DFT results

Calculations on the removal of one surface atom as W(g) on initially bare W(110), after adsorbing 4.7 F per nm² (0.85 nm² cell) with r²SCAN+rVV10 (remark: not checked against measurements; an upper bound) yield a removal energy (at the easiest site found, with any ligands taken from the surface) of 8.74 eV.